{"formula": "H-terminated Si(111) with one H per top-layer Si atom", "case": "etch step (*Si)SiCl3 + HCl(g) → *SiH + SiCl4(g) (HCl breaking the last Si-Si back bond; once the site has reacted with 2 HCl), 1.15 nm² cell", "xc": "ωB97M-V//r2SCAN+rVV10", "remark": "not checked against measurements; a better way to the gas may need less; other bonds change too; the product probably lies well above its usual form", "ΔE_des of the gaseous product [eV]": 0.41}
{"formula": "a-SiO₂ surface at a coverage of 4.1 Si-CH₃ nm⁻²", "case": "etch step (*O)3Si(CH3) + HF(g) + H2O(g) → (*O)2SiF(CH3) + *OH + H2O(g) (HF breaking the Si-O back bond, with H2O as the proton's relay), at the Si that starts bonded to O at 1.62, O at 1.64, O at 1.67 and C at 1.85 Å, whose 1.62 Å bond breaks, 1.45 nm² cell", "xc": "HSE06-D3(BJ)//r2SCAN+rVV10", "remark": "not checked against measurements; a better way to the gas may need less; may include the release of crowding strain; one patch of a glass that a learned potential made; one site of one small amorphous model", "desorption energy E_des of the volatile product [eV]": 0.51}